Calculated properties

Within SevenNet-l3i5 (machine-learned potential), Cd3Dy (I4/mmm) (remark: doubtful) is found to have a B_0 of 56 GPa.
Within PET-OMat-S (machine-learned potential), Sc4RuRh (I422) (external pressure of 4 GPa) is found to have a B_0 of 104 GPa.
SrPdBr6 (R-3) was studied in r2SCAN meta-GGA, where its B_0 equals 24 GPa.
Ta5Cr4Co (P4/mmm) was studied in PET-OMat-S (machine-learned potential), where its B_0 equals 212 GPa.
Within HISS, VRu3 (Pm-3m) is found to have a B_0 of 341 GPa.
Within DFT (PBEsol), CaPb2Te3 (Immm) is found to have a B_0 of 44 GPa.
Within MACE-MPA-0 (machine-learned potential), Mg2AuAlTe4 (I-42m) is found to have a B_0 of 41 GPa.
Within PET-OMat-S+D3(BJ) (machine-learned potential), In2Al3AsSb4 (Cm) is found to have a B_0 of 51 GPa.
Within PET-OMat-S (machine-learned potential), NbRuCoAl9 (R3) is found to have a B_0 of 116 GPa.
Within SevenNet-l3i5 (machine-learned potential), TiNiCo2 (P4/mmm) (at the lattice parameters of TiRhCo2) is found to have a B_0 of 130 GPa.
Within MACE-MPA-0 (machine-learned potential), HfZrPt12In2 (I4/mmm) is found to have a B_0 of 212 GPa.
SeO2 (selenium(IV) oxide) (Fm-3m) was studied in r2SCAN+D3(BJ), where its B_0 equals 190 GPa.
Within r2SCAN meta-GGA, Pd5Cu (P-6m2) is found to have a B_0 of 179 GPa.
Nb3MnFe2 (P4/mmm) was studied in PET-OMat-S (machine-learned potential), where its B_0 equals 190 GPa.
Within CHGNet 0.3.0 (machine-learned potential), MgFe2TaO6 (R3) (remark: not the ground state) is found to have a B_0 of 123 GPa.
Ga3Se3S (R-3m) was studied in SevenNet-0 (machine-learned potential), where its B_0 equals 53 GPa.